DFT results

r2SCAN+rVV10 run on bare, unpassivated NiSi(010) (space group No. 62, Pnma setting, b shortest), surface Ni atom (bonded to 4 Si, and to Cl and W of the adsorbate; 0.3 Å above the adsorbate-free surface's top heavy atom) beside intact adsorbed WOCl4, surface coverage 0.89 nm⁻² (remark: the thin slab distorts; the surface is metastable, as it has a lower form; at best metastable, as a reacted form is lower) finished: minimum Ni–Si bond length = 2.28 angstrom, distance from Ni to its farthest bonded Si neighbor = 2.34 angstrom, nickel–chlorine bond distance to the adsorbate = 2.25 angstrom, nickel–tungsten bond distance to the adsorbate = 2.71 angstrom